Calculated properties

1. interface between Rh(111) and Zr-terminated orthorhombic perovskite-structured CaZrO3(010): r2SCAN+rVV10 with HSE06 band edges n-SBH 2.74 eV
2. Cu(100) [Fm-3m]/CdSnP2(100) [I-42d]: r2SCAN+rVV10 with HSE06 band edges (remark: this method failed a lab check: a barrier's change between two metals on one substrate) n-SBH 0.544 eV, p-SBH 0.655 eV
3. MgB2(10-10) [P6/mmm]/Na2HgO2(001) [I4/mmm], coincidence cell 4: r2SCAN+rVV10 with HSE06 band edges (remark: this method failed a lab check: a barrier's change between two metals on one substrate) n-SBH 1.72 eV, p-SBH 1.07 eV
4. VP(10-10) [P63/mmc]/K3AuO(110) [Pm-3m]: r2SCAN+rVV10 with HSE06 band edges (remark: this method failed a lab check: a barrier's change between two metals on one substrate) n-SBH 0.882 eV, p-SBH 0.525 eV
5. AlB2(0001) [P6/mmm]/Zr3GeO8(101) [I-42m], coincidence cell 2: r2SCAN+rVV10 with HSE06 band edges (remark: this method failed a lab check: a barrier's change between two metals on one substrate) n-SBH 1.11 eV, p-SBH 4.60 eV
6. NbN(100) [Fm-3m]/SnF4(001) [I4/mmm]: r2SCAN+rVV10 with HSE06 band edges (remark: this method failed a lab check: a barrier's change between two metals on one substrate) n-SBH -0.0245 eV, p-SBH 5.57 eV
7. Fm-3m Cu(110) on Aea2 Si2CN4(100): r2SCAN+rVV10 with HSE06 band edges (remark: this method failed a lab check: a barrier's change between two metals on one substrate) n-SBH 3.03 eV, p-SBH 2.74 eV
8. PrCd(110) [Pm-3m]/KF(100) [Fm-3m], coincidence cell 2: r2SCAN+rVV10 with HSE06 band edges (remark: this method failed a lab check: a barrier's change between two metals on one substrate; 4f levels left out) n-SBH 0.981 eV, p-SBH 7.42 eV
9. Fm-3m Ni(111) on P63/mmc LiNbO2(0001): r2SCAN+rVV10 with HSE06 band edges (remark: this method failed a lab check: a barrier's change between two metals on one substrate) n-SBH 2.20 eV, p-SBH 0.154 eV
10. Na(110) [Im-3m]/AlGaAs2(100) [P-4m2] [zincblende (110)]: r2SCAN+rVV10 with HSE06 band edges (remark: this method failed a lab check: a barrier's change between two metals on one substrate) n-SBH 0.749 eV, p-SBH 1.00 eV
11. Ta2C(0001) [P-3m1]/CdTe(110) [F-43m]: r2SCAN+rVV10 with HSE06 band edges (remark: this method failed a lab check: a barrier's change between two metals on one substrate) n-SBH -0.0597 eV, p-SBH 1.35 eV
12. Ag(110) [Fm-3m]/InVO4(112) [Cmcm]: r2SCAN+rVV10 with HSE06 band edges (remark: this method failed a lab check: a barrier's change between two metals on one substrate) n-SBH 1.21 eV, p-SBH 3.44 eV
13. single-layer WSi2N4 supported on Ir(111): r2SCAN+rVV10 with HSE06 band edges (remark: this method failed a lab check: a barrier's change between two contacts, against spectra) n-SBH 1.81 eV, p-SBH 0.889 eV
14. MoO2(100) [P42/mnm]/BeS(110) [F-43m]: r2SCAN+rVV10 with HSE06 band edges (remark: this method failed a lab check: a barrier's change between two metals on one substrate) n-SBH 2.72 eV, p-SBH 1.35 eV
15. Bi4Se3(0001) [R-3m]/Mg3P2O8(011) [P21/c]: r2SCAN+rVV10 with HSE06 band edges (remark: this method failed a lab check: a barrier's change between two metals on one substrate) n-SBH 2.77 eV, p-SBH 4.48 eV
16. Pd(100) [Fm-3m]/CaF2(111) [Fm-3m]: r2SCAN+rVV10 with HSE06 band edges (remark: this method failed a lab check: a barrier's change between two metals on one substrate) n-SBH 4.19 eV, p-SBH 5.31 eV
17. P63/mmc Ti3AlC2(0001) on R-3 MgTiO3(01-12): r2SCAN+rVV10 with HSE06 band edges (remark: this method failed a lab check: a barrier's change between two metals on one substrate) n-SBH 0.654 eV, p-SBH 4.61 eV
18. HfB2 on GaAs(110): r2SCAN with HSE06 band edges (remark: this method failed a lab check: a barrier's change between two contacts on one III–V crystal; this method failed a lab check: a barrier's change between two nitrides or other such compounds on Si or Ge) n-SBH 0.407 eV, p-SBH 0.819 eV
19. interface between Sn(100) and TiO2(101) (anatase type): r2SCAN+rVV10 with HSE06 band edges n-SBH 0.194 eV
20. Ir(100) [Fm-3m]/B6P(10-11) [R-3m], coincidence cell 3: r2SCAN+rVV10 with HSE06 band edges (remark: this method failed a lab check: a barrier's change between two metals on one substrate) n-SBH 1.81 eV, p-SBH 1.39 eV
21. TiSi2 on CdS(10-10): r2SCAN with HSE06 band edges (remark: this method failed a lab check: a barrier's change between two contacts on one III–V crystal; this method failed a lab check: a barrier's change between two nitrides or other such compounds on Si or Ge) n-SBH 0.162 eV, p-SBH 2.00 eV
22. P63/mmc Co(10-11) on I-42m Cu2CdSiTe4(110): r2SCAN+rVV10 with HSE06 band edges (remark: this method failed a lab check: a barrier's change between two metals on one substrate) n-SBH 0.567 eV, p-SBH 0.572 eV
23. Pb(111) on Nb2O5(111) (B-type pentoxide structure): r2SCAN+rVV10 with HSE06 band edges n-SBH 0.511 eV
24. Ag(001) on HfO2(−111) (baddeleyite structure): r2SCAN+rVV10 with HSE06 band edges n-SBH 1.64 eV